- amorphous In-Ga-Zn-O (In:Ga:Zn = 1:4:1), O atom (bonded to 3 Ga and 1 Zn; 2.48 Å from the defect) at an O vacancy holding one H (charge +1; as H on metal; the missing O was bonded to 1 In, 1 Ga and 1 Zn; nearest metals Ga at 1.9 Å, In at 2.2 Å, Zn at 2.2 Å, Ga at 3.4 Å and Ga at 3.6 Å): r2SCAN meta-GGA (remark: not checked against measurements; a learned potential made the glass; without the cell's charged background, about 0.2 eV higher per unit of positive charge; with the core hole its sign may differ) ΔEB(O 1s, initial state) with respect to the pristine-film O average 0.65 eV, ΔEB(O 1s, initial state) with respect to the same site in the defect-free cell 0.41 eV
- InGaZnO4 in the amorphous state, O atom (bonded to 1 Ga and 2 Zn; to 1 In, 1 Ga and 2 Zn without the defect; 3.56 Å from the defect) at an O vacancy holding one H (charge -1; as H on metal; the missing O was bonded to 2 In and 1 Zn; nearest metals In at 1.8 Å, In at 1.9 Å, Zn at 2.2 Å, Ga at 2.8 Å and Ga at 3.0 Å): r2SCAN meta-GGA (remark: not checked against measurements; a learned potential made the glass; the structure isn't a minimum in HSE06; it may ionize in a larger cell; metals trap two of the electrons, and in HSE06 such forms are almost never as stable as charge +1; without the cell's charged background, about 0.2 eV higher per unit of positive charge; with the core hole its sign may differ) ΔEB(O 1s, initial state) with respect to the pristine-film O average -0.60 eV, ΔEB(O 1s, initial state) with respect to the same site in the defect-free cell -0.10 eV
- amorphous indium zinc oxide with an atomic In:Zn ratio of 2:1, O atom (bonded to 3 In and 1 Zn; 2.87 Å from the defect) (the higher in shift of 2 such) at interstitial H (charge -1; as H on metal; nearest metals In at 1.8 Å, In at 2.0 Å, Zn at 2.9 Å, Zn at 3.1 Å and In at 3.4 Å): r2SCAN meta-GGA (remark: not checked against measurements; a learned potential made the glass; usually not the lowest form at this charge; without the cell's charged background, about 0.2 eV higher per unit of positive charge; with the core hole its sign may differ) ΔEB(O 1s, initial state) with respect to the pristine-film O average 0.24 eV, ΔEB(O 1s, initial state) with respect to the same site in the defect-free cell 0.14 eV
- amorphous gallium zinc oxide with an atomic Ga:Zn ratio of 2:1, O atom (bonded to 2 Ga and 1 Zn; 2.95 Å from the defect) at an O vacancy (charge +2; the missing O was bonded to 2 Ga and 1 Zn; nearest metals Zn at 2.6 Å, Zn at 3.0 Å, Ga at 3.1 Å, Ga at 3.2 Å and Ga at 3.6 Å): r2SCAN meta-GGA (remark: not checked against measurements; a learned potential made the glass; without the cell's charged background, about 0.2 eV higher per unit of positive charge; with the core hole its sign may differ) ΔEB(O 1s, initial state) with respect to the pristine-film O average 0.28 eV, ΔEB(O 1s, initial state) with respect to the same site in the defect-free cell 0.25 eV
- amorphous In-Ga-Zn-O (In:Ga:Zn = 3:1:1), O atom (bonded to 4 In; 2.93 Å from the defect) at an O vacancy with one H 2.1 Å away (charge -1; as H on metal; the missing O was bonded to 1 In and 3 Zn; the metals nearest to the vacant site are Zn at 1.6 Å, Zn at 1.9 Å, In at 2.0 Å, Zn at 2.7 Å and Zn at 3.3 Å): r2SCAN meta-GGA (remark: not checked against measurements; a learned potential made the glass; it may ionize in a larger cell; metals trap two of the electrons, and in HSE06 such forms are almost never as stable as charge +1; without the cell's charged background, about 0.2 eV higher per unit of positive charge; with the core hole its sign may differ) ΔEB(O 1s, initial state) with respect to the pristine-film O average 0.01 eV, ΔEB(O 1s, initial state) with respect to the same site in the defect-free cell -0.15 eV
- amorphous In-Ga-Zn-O (In:Ga:Zn = 1:3:6), O atom (bonded to 2 In and 2 Zn; 2.47 Å from the defect) at an O vacancy holding two H (charge 0; as two H on metals; the missing O was bonded to 3 In and 1 Zn; nearest metals Zn at 2.3 Å, In at 2.3 Å, In at 2.4 Å, In at 2.5 Å and In at 3.0 Å): r2SCAN meta-GGA (remark: not checked against measurements; a learned potential made the glass; with the core hole its sign may differ) ΔEB(O 1s, initial state) with respect to the pristine-film O average 0.17 eV, ΔEB(O 1s, initial state) with respect to the same site in the defect-free cell -0.27 eV
- amorphous In-Ga-Zn-O (In:Ga:Zn = 2:3:1), O atom (bonded to 3 In and 1 Ga; 2.53 Å from the defect) at an O vacancy with one H 5.5 Å away (charge +1; as H on metal; the missing O was bonded to 1 In and 2 Ga; the metals nearest to the vacant site are Ga at 1.8 Å, Ga at 2.1 Å, In at 2.3 Å, Ga at 2.8 Å and Ga at 3.3 Å): r2SCAN meta-GGA (remark: not checked against measurements; a learned potential made the glass; without the cell's charged background, about 0.2 eV higher per unit of positive charge; with the core hole its sign may differ) ΔEB(O 1s, initial state) with respect to the pristine-film O average -0.01 eV, ΔEB(O 1s, initial state) with respect to the same site in the defect-free cell 0.09 eV
- amorphous In-Ga-Zn-O (In:Ga:Zn = 2:1:2), O atom (bonded to 3 In and 1 Zn; 3.50 Å from the defect) at an O vacancy (charge 0; the missing O was bonded to 2 In and 2 Ga; nearest metals In at 1.9 Å, Ga at 2.1 Å, Ga at 2.2 Å, In at 2.4 Å and Zn at 2.9 Å): r2SCAN meta-GGA (remark: not checked against measurements; a learned potential made the glass; it may ionize in a larger cell; with the core hole its sign may differ) ΔEB(O 1s, initial state) with respect to the pristine-film O average 0.33 eV, ΔEB(O 1s, initial state) with respect to the same site in the defect-free cell 0.10 eV
- amorphous gallium zinc oxide with an atomic Ga:Zn ratio of 5:1, O atom (bonded to 4 Ga; 3.78 Å from the defect) at an O vacancy with one H 2.4 Å away (charge -1; as H on metal; the missing O was bonded to 3 Ga; the metals nearest to the vacant site are Ga at 1.5 Å, Ga at 1.7 Å, Ga at 2.1 Å, Ga at 3.1 Å and Zn at 3.4 Å): r2SCAN meta-GGA (remark: not checked against measurements; a learned potential made the glass; metals trap two of the electrons; without the cell's charged background, about 0.2 eV higher per unit of positive charge; with the core hole its sign may differ) ΔEB(O 1s, initial state) with respect to the pristine-film O average 0.00 eV, ΔEB(O 1s, initial state) with respect to the same site in the defect-free cell -0.44 eV
- amorphous indium zinc oxide with an atomic In:Zn ratio of 1:3, O atom (bonded to 1 In and 2 Zn; 3.08 Å from the defect) at an O vacancy holding two H (charge 0; as two H on metals; the missing O was bonded to 4 Zn; nearest metals Zn at 1.7 Å, Zn at 2.0 Å, Zn at 2.5 Å, Zn at 3.1 Å and Zn at 3.4 Å): r2SCAN meta-GGA (remark: not checked against measurements; a learned potential made the glass; includes a lasting rearrangement of the glass; with the core hole its sign may differ) ΔEB(O 1s, initial state) with respect to the pristine-film O average -0.36 eV, ΔEB(O 1s, initial state) with respect to the same site in the defect-free cell -0.11 eV
- amorphous indium gallium oxide with an atomic In:Ga ratio of 2:1, O atom (bonded to 2 In and 1 Ga; 3.69 Å from the defect) at interstitial H (charge +1; as a hydroxyl; nearest metals In at 2.4 Å, In at 2.4 Å, In at 3.0 Å, Ga at 3.1 Å and Ga at 3.1 Å): r2SCAN meta-GGA (remark: not checked against measurements; a learned potential made the glass; without the cell's charged background, about 0.2 eV higher per unit of positive charge; with the core hole its sign may differ) ΔEB(O 1s, initial state) with respect to the pristine-film O average -0.02 eV, ΔEB(O 1s, initial state) with respect to the same site in the defect-free cell 0.03 eV
- amorphous Ga2O3, O atom (bonded to 3 Ga; 2.03 Å from the defect) at an O vacancy (charge 0; the missing O was bonded to 3 Ga; nearest metals Ga at 1.4 Å, Ga at 1.7 Å, Ga at 2.3 Å, Ga at 3.3 Å and Ga at 3.4 Å): r2SCAN meta-GGA (remark: not checked against measurements; a learned potential made the glass; includes a lasting rearrangement of the glass; with the core hole its sign may differ) ΔEB(O 1s, initial state) with respect to the pristine-film O average -0.41 eV, ΔEB(O 1s, initial state) with respect to the same site in the defect-free cell -0.18 eV
- amorphous indium zinc oxide with an atomic In:Zn ratio of 1:5, O atom (bonded to 4 Zn; 2.64 Å from the defect) at interstitial H (charge -1; as H on metal; nearest metals Zn at 1.7 Å, Zn at 1.7 Å, Zn at 2.1 Å, Zn at 2.6 Å and In at 3.1 Å): r2SCAN meta-GGA (remark: not checked against measurements; a learned potential made the glass; usually not the lowest form at this charge; without the cell's charged background, about 0.2 eV higher per unit of positive charge; with the core hole its sign may differ) ΔEB(O 1s, initial state) with respect to the pristine-film O average 0.17 eV, ΔEB(O 1s, initial state) with respect to the same site in the defect-free cell -0.02 eV
- amorphous In-Ga-Zn-O (In:Ga:Zn = 4:1:1), O atom (bonded to 1 In and 2 Zn; 2.96 Å from the defect) at an O vacancy holding one H (charge -1; as H on metal; the missing O was bonded to 3 In and 1 Zn; nearest metals In at 1.9 Å, Zn at 2.2 Å, In at 2.3 Å, In at 2.5 Å and Ga at 3.2 Å): r2SCAN meta-GGA (remark: not checked against measurements; a learned potential made the glass; it may ionize in a larger cell; metals trap two of the electrons, and in HSE06 such forms are almost never as stable as charge +1; without the cell's charged background, about 0.2 eV higher per unit of positive charge; with the core hole its sign may differ) ΔEB(O 1s, initial state) with respect to the pristine-film O average -0.86 eV, ΔEB(O 1s, initial state) with respect to the same site in the defect-free cell -0.12 eV
- amorphous In-Ga oxide (In:Ga = 1:1), O atom (bonded to 3 In and 1 Ga; 2.69 Å from the defect) at interstitial H (charge +1; as a hydroxyl; nearest metals Ga at 2.4 Å, In at 2.6 Å, In at 2.6 Å, In at 2.7 Å and In at 2.9 Å): r2SCAN meta-GGA (remark: not checked against measurements; a learned potential made the glass; without the cell's charged background, about 0.2 eV higher per unit of positive charge; with the core hole its sign may differ) ΔEB(O 1s, initial state) with respect to the pristine-film O average 0.29 eV, ΔEB(O 1s, initial state) with respect to the same site in the defect-free cell 0.20 eV
- amorphous indium gallium oxide with an atomic In:Ga ratio of 3:1, O atom (bonded to 2 In and 1 Ga; 2.65 Å from the defect) at an O vacancy holding one H (charge +1; as H on metal; the missing O was bonded to 3 In and 1 Ga; nearest metals Ga at 2.0 Å, In at 2.1 Å, In at 2.2 Å, In at 2.4 Å and In at 3.6 Å): r2SCAN meta-GGA (remark: not checked against measurements; a learned potential made the glass; without the cell's charged background, about 0.2 eV higher per unit of positive charge; with the core hole its sign may differ) ΔEB(O 1s, initial state) with respect to the pristine-film O average -0.19 eV, ΔEB(O 1s, initial state) with respect to the same site in the defect-free cell 0.25 eV
- amorphous In-Ga-Zn-O (In:Ga:Zn = 1:2:1), O atom (bonded to 1 In, 1 Ga and 2 Zn; 2.87 Å from the defect) at an O vacancy (charge +2; the missing O was bonded to 2 In and 1 Ga; nearest metals Ga at 2.4 Å, In at 2.4 Å, In at 2.4 Å, Zn at 3.0 Å and In at 3.6 Å): r2SCAN meta-GGA (remark: not checked against measurements; a learned potential made the glass; without the cell's charged background, about 0.2 eV higher per unit of positive charge; with the core hole its sign may differ) ΔEB(O 1s, initial state) with respect to the pristine-film O average 0.76 eV, ΔEB(O 1s, initial state) with respect to the same site in the defect-free cell 0.57 eV
- amorphous In-Ga-Zn-O (In:Ga:Zn = 3:2:1), O atom (bonded to 1 In, 2 Ga and 1 Zn; 3.29 Å from the defect) at an O vacancy holding one H (charge +1; as H on metal; the missing O was bonded to 2 In, 1 Ga and 1 Zn; nearest metals In at 2.0 Å, In at 2.1 Å, Ga at 2.7 Å, Zn at 2.9 Å and Zn at 3.0 Å): r2SCAN meta-GGA (remark: not checked against measurements; a learned potential made the glass; without the cell's charged background, about 0.2 eV higher per unit of positive charge; with the core hole its sign may differ) ΔEB(O 1s, initial state) with respect to the pristine-film O average -0.08 eV, ΔEB(O 1s, initial state) with respect to the same site in the defect-free cell -0.25 eV
- amorphous In2O3, O atom (bonded to 4 In; 2.91 Å from the defect) at interstitial H (charge -1; as H on metal; nearest metals In at 1.9 Å, In at 2.7 Å, In at 2.9 Å, In at 3.1 Å and In at 3.2 Å): r2SCAN meta-GGA (remark: not checked against measurements; a learned potential made the glass; usually not the lowest form at this charge; without the cell's charged background, about 0.2 eV higher per unit of positive charge; with the core hole its sign may differ) ΔEB(O 1s, initial state) with respect to the pristine-film O average 0.20 eV, ΔEB(O 1s, initial state) with respect to the same site in the defect-free cell 0.04 eV
- amorphous indium zinc oxide with an atomic In:Zn ratio of 1:1, O atom (bonded to 2 In and 1 Zn; to 3 In and 1 Zn without the defect; 2.40 Å from the defect) at interstitial H (charge -1; as a hydroxyl; nearest metals In at 2.6 Å, In at 2.7 Å, In at 3.2 Å, In at 3.2 Å and In at 3.4 Å): r2SCAN meta-GGA (remark: not checked against measurements; a learned potential made the glass; it may ionize in a larger cell; metals trap two of the electrons, and in HSE06 such forms are almost never as stable as charge +1; without the cell's charged background, about 0.2 eV higher per unit of positive charge; with the core hole its sign may differ) ΔEB(O 1s, initial state) with respect to the pristine-film O average -0.53 eV, ΔEB(O 1s, initial state) with respect to the same site in the defect-free cell -0.71 eV
- amorphous indium gallium oxide with an atomic In:Ga ratio of 1:2, O atom (bonded to 2 In and 2 Ga; 3.66 Å from the defect) at interstitial H (charge +1; as a hydroxyl; nearest metals Ga at 2.5 Å, Ga at 2.7 Å, Ga at 2.7 Å, In at 2.7 Å and Ga at 3.3 Å): r2SCAN meta-GGA (remark: not checked against measurements; a learned potential made the glass; without the cell's charged background, about 0.2 eV higher per unit of positive charge; with the core hole its sign may differ) ΔEB(O 1s, initial state) with respect to the pristine-film O average -0.40 eV, ΔEB(O 1s, initial state) with respect to the same site in the defect-free cell 0.03 eV
- amorphous In-Ga oxide (In:Ga = 1:5), O atom (bonded to 3 Ga; 2.51 Å from the defect) at interstitial H (charge -1; as H on metal; nearest metals Ga at 1.6 Å, Ga at 1.7 Å, Ga at 2.7 Å, Ga at 3.1 Å and Ga at 3.1 Å): r2SCAN meta-GGA (remark: not checked against measurements; a learned potential made the glass; usually not the lowest form at this charge; without the cell's charged background, about 0.2 eV higher per unit of positive charge; with the core hole its sign may differ) ΔEB(O 1s, initial state) with respect to the pristine-film O average -0.55 eV, ΔEB(O 1s, initial state) with respect to the same site in the defect-free cell -0.07 eV
- amorphous gallium zinc oxide with an atomic Ga:Zn ratio of 1:5, O atom (bonded to 4 Zn; 2.75 Å from the defect) at an O vacancy holding one H (charge -1; as H on metal; the missing O was bonded to 4 Zn; nearest metals Zn at 1.9 Å, Zn at 2.0 Å, Zn at 2.1 Å, Zn at 2.2 Å and Zn at 3.4 Å): r2SCAN meta-GGA (remark: not checked against measurements; a learned potential made the glass; it may ionize in a larger cell; metals trap two of the electrons, and in HSE06 such forms are almost never as stable as charge +1; without the cell's charged background, about 0.2 eV higher per unit of positive charge; with the core hole its sign may differ) ΔEB(O 1s, initial state) with respect to the pristine-film O average -0.03 eV, ΔEB(O 1s, initial state) with respect to the same site in the defect-free cell -0.08 eV
- amorphous In-Ga-Zn-O (In:Ga:Zn = 2:1:3), O atom (neighbours Ga at 1.91 Å (which has 4 O), Zn at 2.10 Å (4 O), Zn at 2.17 Å (4 O), In at 2.26 Å (5 O); 2.95 Å from the defect) at interstitial H (charge -1; as H on metal; nearest metals Zn at 1.7 Å, Zn at 1.8 Å, Zn at 1.9 Å, Ga at 3.5 Å and In at 3.5 Å): r2SCAN meta-GGA (remark: not checked against measurements; a learned potential made the glass; usually not the lowest form at this charge; includes a lasting rearrangement of the glass; without the cell's charged background, about 0.2 eV higher per unit of positive charge; with the core hole its sign may differ) ΔEB(O 1s, initial state) with respect to the pristine-film O average 0.66 eV, ΔEB(O 1s, initial state) with respect to the same site in the defect-free cell 0.70 eV